Simulation summary

NiRuSb4 in P2/m was studied in r2SCAN, where its states at the Fermi level equals 0.21 per eV per atom.
Ti6BN3 in P2_1/m was studied in r2SCAN, where its states at the Fermi level equals 0.51 per eV per atom.
Within r2SCAN, LaRh6GeAs3 in P-6m2 is found to have a states at the Fermi level of 0.50 per eV per atom.
Within r2SCAN, Ag2SbS3 in Immm is found to have a states at the Fermi level of 0.38 per eV per atom.
Within r2SCAN, V2MnFe in P4/mmm is found to have a states at the Fermi level of 0.39 per eV per atom.
Ti2Mn2Ir2AlSi in P-4m2 was studied in r2SCAN, where its states at the Fermi level equals 0.062 per eV per atom.
MgAu5Ga in P4/mmm was studied in r2SCAN, where its states at the Fermi level equals 0.32 per eV per atom.
Pd6Al2P in P-62m was studied in r2SCAN, where its states at the Fermi level equals 0.32 per eV per atom.
NbRuRhAu in Pmmm was studied in r2SCAN, where its states at the Fermi level equals 0.71 per eV per atom.
Within r2SCAN, Sc2MgCo2 in Immm is found to have a states at the Fermi level of 0.48 per eV per atom.
Ca3LaPt4 in P4/mmm was studied in r2SCAN, where its states at the Fermi level equals 0.31 per eV per atom.
Y3Si4 in Cmcm was studied in r2SCAN, where its states at the Fermi level equals 0.29 per eV per atom.
Ca5Al2Sb in I4/mcm was studied in r2SCAN, where its states at the Fermi level equals 0.51 per eV per atom.
Within r2SCAN, Tm2CoGe2 in C2/m is found to have a states at the Fermi level of 0.46 per eV per atom.
NaTl3U2S6 in C2/m was studied in r2SCAN+rVV10, where its states at the Fermi level equals 0.33 per eV per atom.
Within r2SCAN+rVV10, BaGaBi2 in C2/c is found to have a states at the Fermi level of 0.43 per eV per atom.